Computed values

an As dangling bond (backed by two Ga and one Al) with S in place of the As near the interface of Al2O3 on As-terminated GaAs(001), 1.0 Å into the GaAs from interface 2, the lower As-terminated (001) face of GaAs against Al2O3 | hybrid DFT (HSE06) (remark: one site in one model; not checked against measurements) | passivation reaction energy (negative if exothermic) exchanging atoms with orthorhombic S8 and grey As (Fermi level at mid-gap of GaAs): -0.70 eV